{"formula": "ZrSi₂", "sg": "Cmcm", "case": "diffusion of interstitial Cl, in its equilibrium configuration Cl kicks out a host Si and occupies its site, at the rate-limiting transition state for 3D diffusion, Cl coordinated by 2 Si and 3 Zr, host Si displaced off-lattice", "xc": "r2SCAN", "closest Cl-Si contact [Å]": 2.13, "closest Cl-Zr contact [Å]": 2.43, "distance from Cl to the nearest occupied ideal Si lattice site [Å]": 1.59, "d(Cl–nearest vacant Si site) [Å]": 2.1}